AlB2N3 (space group P63mc, #186) by r2SCAN → lattice constant a 2.747 Å, lattice constant c 13.59 Å
Ni3PtCu12 (space group Im-3m, #229) by PBEsol → calculated band gap 0.00 eV
BeAg2SnTe4 (space group I-42m, #121), (100) slab, 12.1 Å thick layer by HSE06 → ionization energy 5.38 eV
YGaAl2 (space group P4/mmm, #123), neutral vacant Al site, 32-atom host supercell, chemical potentials taken from the elemental phases by r2SCAN → formation energy 0.85 eV
Ru3CuAl2 (space group P-3m1) by r2SCAN → lattice constant a 4.202 Å, lattice constant c 5.123 Å, density 8.920 g/cm³, mean distance to the nearest neighbour 2.551 Å, shortest distance between two atoms 2.546 Å
Ba2SrB2O6 (space group R-3m, #166), Y at the Sr position, substitution level 1/4 by HSE06 (remark: doubtful) → net spin moment of the cell 0.000 μB, largest spin moment on one atom 0.000 μB
CsMnCl3 (space group Pm-3m) by PBEsol → calculated widest gap near the Fermi level 2.461 eV, calculated gap between filled and empty levels 2.461 eV
Ge2MnSe4 (space group R-3m, #166), Re at the Mn position, substitution level 1/4 by r²SCAN+rVV10 → lattice constant a 3.706 Å, mean distance from the doped site to its 6 nearest neighbours 2.519 Å, change in volume per atom 0.766 %